First-principles data

Q: What does r²SCAN+U give for Ba2AgCo3F12 [C2/m]?
A: The dNN(Co–F) is 1.80 Å, the dNN(Ba–F) is 2.50 Å and the dNN(Ag–F) is 2.52 Å.

Task: estimate the DFT (r2SCAN) result for Ti5Zn4Al [P4/mmm, No. 123].
Answer: dNN(Ti–Zn) 2.78 Å and distance between nearest aluminum atoms 2.81 Å

Q: What does DFT (r2SCAN) give for Ba4Pd2O [I4/mmm, No. 139]?
A: The dNN(Ba–O) is 2.61 Å and the dNN(Ba–Pd) is 3.13 Å.

Q: What does DFT (r2SCAN) give for Mn3Zn22 [C2/m]?
A: The dNN(Mn–Zn) is 2.53 Å and the distance between nearest zinc atoms is 2.53 Å.

Q: What does r²SCAN+U+rVV10 give for K4TlMn3Br12 [Im-3m, No. 229]?
A: The dNN(Mn–Br) is 2.55 Å, the dNN(Tl–Br) is 2.86 Å and the dNN(K–Br) is 3.82 Å.

Q: What does DFT (r2SCAN) give for SrRuAl4 [Pmma, No. 51]?
A: The dNN(Ru–Al) is 2.37 Å and the dNN(Sr–Ru) is 3.19 Å.

Q: What does DFT (r2SCAN) give for CsKBi2O4 [C2, No. 5]?
A: The dNN(Bi–O) is 2.08 Å, the dNN(K–O) is 2.81 Å and the dNN(Cs–O) is 2.90 Å.

Task: estimate the r²SCAN+rVV10 result for C5H10Cl2O2 [Cc].
Answer: dNN(H–O) 0.99 Å, dNN(C–H) 1.09 Å, distance between nearest carbon atoms 1.52 Å and dNN(C–Cl) 1.80 Å

Q: What does r²SCAN+rVV10 give for Sr2Rh3AgBi4 [P-4m2, No. 115]?
A: The dNN(Rh–Bi) is 2.65 Å, the dNN(Ag–Bi) is 2.79 Å and the dNN(Sr–Rh) is 3.56 Å.

Task: estimate the r²SCAN+rVV10 result for C7H6Br2N4Zn [P2_1/c, No. 14].
Answer: dNN(C–H) 1.08 Å, dNN(C–N) 1.30 Å, distance between nearest carbon atoms 1.38 Å, dNN(Zn–N) 2.00 Å and dNN(Zn–Br) 2.34 Å

Q: What does DFT (r2SCAN) give for Mn6Ni16As7 [Fm-3m, No. 225]?
A: The dNN(Ni–As) is 2.30 Å and the dNN(Mn–Ni) is 2.65 Å.

Q: What does DFT (r2SCAN) give for CaLaPt5Ge2 [P4/mmm, No. 123]?
A: The dNN(Pt–Ge) is 2.46 Å, the dNN(La–Pt) is 3.02 Å, the distance between nearest platinum atoms is 3.02 Å and the dNN(Ca–Pt) is 3.26 Å.

Q: What does DFT (r2SCAN) give for FeTi5N6 [C2/m, No. 12]?
A: The dNN(Ti–N) is 2.09 Å and the dNN(Fe–N) is 2.15 Å.

Q: What does DFT (r2SCAN) give for Ag3AuF8 [C222, No. 21]?
A: The dNN(Au–F) is 1.93 Å and the dNN(Ag–F) is 2.11 Å.

Task: estimate the r²SCAN+U result for K2CoP4O12 [Cc, No. 9].
Answer: dNN(P–O) 1.47 Å, dNN(Co–O) 2.05 Å and dNN(K–O) 2.62 Å

Task: estimate the r²SCAN+rVV10 result for Cs2KGdBr6 [Fm-3m].
Answer: dNN(Gd–Br) 2.79 Å, dNN(K–Br) 3.05 Å and dNN(Cs–Br) 4.14 Å

Q: What does DFT (r2SCAN) give for La2GaSn [P21/m]?
A: The dNN(Ga–Sn) is 2.80 Å and the dNN(La–Ga) is 3.25 Å.

Q: What does DFT (r2SCAN) give for TmZn3P3 [P6_3/mmc, No. 194]?
A: The dNN(Zn–P) is 2.28 Å and the dNN(Tm–P) is 2.80 Å.

Q: What does DFT (r2SCAN) give for SrCrNiAs2 [I-4m2, No. 119]?
A: The dNN(Cr–As) is 2.42 Å, the dNN(Ni–As) is 2.42 Å and the dNN(Sr–As) is 3.29 Å.

Q: What does DFT (r2SCAN) give for BaSrZn2 [Pmc2_1, No. 26]?
A: The distance between nearest zinc atoms is 2.51 Å, the dNN(Sr–Zn) is 3.30 Å and the dNN(Ba–Zn) is 3.40 Å.

Task: estimate the DFT (r2SCAN) result for magnesium hexafluorogermanate (MgGeF6) [Fm-3m, No. 225].
Answer: dNN(Ge–F) 1.79 Å and dNN(Mg–F) 1.97 Å

Q: What does r²SCAN+rVV10 give for C13H12ClN3O4 [C2/c, No. 15]?
A: The dNN(H–N) is 1.01 Å, the dNN(C–H) is 1.08 Å, the dNN(C–N) is 1.35 Å, the distance between nearest carbon atoms is 1.36 Å and the dNN(O–Cl) is 1.45 Å.

Task: estimate the DFT (r2SCAN) result for Rh2AgZn9 [P4/mmm, No. 123].
Answer: dNN(Rh–Zn) 2.64 Å, distance between nearest zinc atoms 2.64 Å and dNN(Ag–Zn) 2.69 Å

Task: estimate the r²SCAN+U result for LiMgCoF6 [P42nm].
Answer: dNN(Co–F) 1.88 Å, dNN(Mg–F) 1.96 Å and dNN(Li–F) 1.98 Å